First-principles data

Crystal, Space group, Functional, Result
Ca3In2, C2/c, r2SCAN, Ca 3d partial density of states at the Fermi level per eV per Ca atom 0.39; In 5s partial density of states at the Fermi level per eV per In atom 0.032; In 5p partial density of states at the Fermi level per eV per In atom 0.73
Nb2CoAs, P21/m, r2SCAN, Nb 4d partial density of states at the Fermi level per eV per Nb atom 0.48; Co 3d partial density of states at the Fermi level per eV per Co atom 0.65; As 4s partial density of states at the Fermi level per eV per As atom 0.007; As 4p partial density of states at the Fermi level per eV per As atom 0.073
Ca₃Ni₂Ge₂, Pbcm, r2SCAN, Ca 3d partial density of states at the Fermi level per eV per Ca atom 0.20; Ni 3d partial density of states at the Fermi level per eV per Ni atom 0.44; Ge 4s partial density of states at the Fermi level per eV per Ge atom 0.018; Ge 4p partial density of states at the Fermi level per eV per Ge atom 0.38
Zr₅Ru₄Pd, P4/mmm, r2SCAN, Zr 4d partial density of states at the Fermi level per eV per Zr atom 0.55; Ru 4d partial density of states at the Fermi level per eV per Ru atom 0.30; Pd 4d partial density of states at the Fermi level per eV per Pd atom 0.40
LaPt₅Ge₂, Immm, r2SCAN, La 5d partial density of states at the Fermi level per eV per La atom 0.39; La 4f partial density of states at the Fermi level per eV per La atom 0.073; Pt 5d partial density of states at the Fermi level per eV per Pt atom 0.39; Ge 4s partial density of states at the Fermi level per eV per Ge atom 0.031; Ge 4p partial density of states at the Fermi level per eV per Ge atom 0.31
Y2Pt4ZnSn3, P-4m2, r2SCAN, Y 4d partial density of states at the Fermi level per eV per Y atom 0.69; Pt 5d partial density of states at the Fermi level per eV per Pt atom 0.39; Zn 3d partial density of states at the Fermi level per eV per Zn atom 0.010; Sn 5s partial density of states at the Fermi level per eV per Sn atom 0.028; Sn 5p partial density of states at the Fermi level per eV per Sn atom 0.38
Sc₃Ti, Pmm2, r2SCAN, Sc 3d partial density of states at the Fermi level per eV per Sc atom 0.89; Ti 3d partial density of states at the Fermi level per eV per Ti atom 0.80
SrMg2In2, I4/mmm, r2SCAN, Sr 4d partial density of states at the Fermi level per eV per Sr atom 0.51; In 5s partial density of states at the Fermi level per eV per In atom 0.035; In 5p partial density of states at the Fermi level per eV per In atom 0.92
Mg₈Ga₃Sn₃, P1̄, r2SCAN, Ga 4s partial density of states at the Fermi level per eV per Ga atom 0.11; Ga 4p partial density of states at the Fermi level per eV per Ga atom 0.42; Sn 5s partial density of states at the Fermi level per eV per Sn atom 0.062; Sn 5p partial density of states at the Fermi level per eV per Sn atom 0.42
Y₅Se₇, C2/m, r2SCAN+rVV10, Y 4d partial density of states at the Fermi level per eV per Y atom 0.27; Se 4p partial density of states at the Fermi level per eV per Se atom 0.023
Mg₃Hf₂NbN₆, C2/m, r2SCAN, Hf 5d partial density of states at the Fermi level per eV per Hf atom 0.17; Nb 4d partial density of states at the Fermi level per eV per Nb atom 0.95; N 2p partial density of states at the Fermi level per eV per N atom 0.084
Sc4GeTe2S, P2/m, r2SCAN, Sc 3d partial density of states at the Fermi level per eV per Sc atom 0.71; Ge 4s partial density of states at the Fermi level per eV per Ge atom 0.004; Ge 4p partial density of states at the Fermi level per eV per Ge atom 0.077; Te 5s partial density of states at the Fermi level per eV per Te atom 0.004; Te 5p partial density of states at the Fermi level per eV per Te atom 0.072; S 3p partial density of states at the Fermi level per eV per S atom 0.035
Ba2Zn3Si, Fmmm, r2SCAN, Ba 5d partial density of states at the Fermi level per eV per Ba atom 0.54; Zn 3d partial density of states at the Fermi level per eV per Zn atom 0.004; Si 3p partial density of states at the Fermi level per eV per Si atom 0.27
CsAg2ReBr8, P-1, r2SCAN+rVV10, Ag 4d partial density of states at the Fermi level per eV per Ag atom 0.34; Re 5d partial density of states at the Fermi level per eV per Re atom 0.73; Br 4p partial density of states at the Fermi level per eV per Br atom 0.34
NiHfTe₂, Cmce, r2SCAN+rVV10, Ni 3d partial density of states at the Fermi level per eV per Ni atom 0.16; Hf 5d partial density of states at the Fermi level per eV per Hf atom 0.20; Te 5s partial density of states at the Fermi level per eV per Te atom 0.004; Te 5p partial density of states at the Fermi level per eV per Te atom 0.14
Sr2YPt4Zn3, P-4m2, r2SCAN, Sr 4d partial density of states at the Fermi level per eV per Sr atom 0.43; Y 4d partial density of states at the Fermi level per eV per Y atom 1.00; Pt 5d partial density of states at the Fermi level per eV per Pt atom 0.17; Zn 3d partial density of states at the Fermi level per eV per Zn atom 0.009
Ba₂In₃Ga₄Sn, P4̄m2, r2SCAN, Sn 5p partial density of states at the Fermi level per eV per Sn atom 0.23
Zr6CrSi2, P-62m, r2SCAN, Zr 4d partial density of states at the Fermi level per eV per Zr atom 0.89; Cr 3d partial density of states at the Fermi level per eV per Cr atom 0.52; Si 3p partial density of states at the Fermi level per eV per Si atom 0.18
Mg₂In₄Ga, P1, r2SCAN, In 5s partial density of states at the Fermi level per eV per In atom 0.12; In 5p partial density of states at the Fermi level per eV per In atom 0.32; Ga 4s partial density of states at the Fermi level per eV per Ga atom 0.12; Ga 4p partial density of states at the Fermi level per eV per Ga atom 0.31
YAu₂Ge, Cmcm, r2SCAN, Y 4d partial density of states at the Fermi level per eV per Y atom 0.49; Au 5d partial density of states at the Fermi level per eV per Au atom 0.13; Ge 4s partial density of states at the Fermi level per eV per Ge atom 0.037; Ge 4p partial density of states at the Fermi level per eV per Ge atom 0.52
PdAuGa₄, P4/mmm, r2SCAN, Pd 4d partial density of states at the Fermi level per eV per Pd atom 0.16; Au 5d partial density of states at the Fermi level per eV per Au atom 0.089; Ga 4s partial density of states at the Fermi level per eV per Ga atom 0.11; Ga 4p partial density of states at the Fermi level per eV per Ga atom 0.32
YZr₂Ag, P4mm, r2SCAN, Y 4d partial density of states at the Fermi level per eV per Y atom 0.97; Zr 4d partial density of states at the Fermi level per eV per Zr atom 0.67; Ag 4d partial density of states at the Fermi level per eV per Ag atom 0.035
La₂Co₂Zn₁₅, R3̄m, r2SCAN, La 5d partial density of states at the Fermi level per eV per La atom 0.83; La 4f partial density of states at the Fermi level per eV per La atom 0.091; Co 3d partial density of states at the Fermi level per eV per Co atom 0.77; Zn 3d partial density of states at the Fermi level per eV per Zn atom 0.008
Hf₂CuZn₃, Pmm2, r2SCAN, Hf 5d partial density of states at the Fermi level per eV per Hf atom 1.42; Cu 3d partial density of states at the Fermi level per eV per Cu atom 0.18; Zn 3d partial density of states at the Fermi level per eV per Zn atom 0.025